First-principles data

1. rhombohedral In₃GaAlP₅ (R3m): vdW-DF3-opt2 hole conductivity effective mass (directional harmonic mean) 0.164 m_0
2. tetragonal Ca₅Se₄Te (I4/m), -2% biaxial strain in the (001) plane: r²SCAN+D3(BJ)-ATM lowest Γ-point phonon frequency excluding acoustic modes (imaginary reported as negative) 76.94 cm-1, relative permittivity ε_r (electronic contribution, averaged over directions) 5.387, n_avg (long-wavelength limit, mean over directions) 2.321, birefringence (n_e − n_o) -0.015
3. monoclinic Ge₂BiSbTe₅ (Cm): vdW-DF2 formation energy from the elements -0.1 eV/atom
4. cubic VMo₃ (Fm3̄m): r²SCAN (remark: doubtful: two programs disagree under PBEsol) intrinsic resistivity at 300 K 5 micro-ohm cm